Calculated properties

HSE06 gives a Si vacancy with N in place of C beside it near the interface of SiO2 on the polar faces of 4H-SiC (3.2 Å into the 4H-SiC from interface 1, the Si face, (0001), of 4H-SiC against SiO2) (remark: one site in one model; the defect moves or rebonds away from this site; its rebonding leaves an atom further out short of a bond; this method missed its lab check) an isotropic C1̄3 hyperfine coupling of the atom with the most spin at charge state +2 of 178.2 MHz.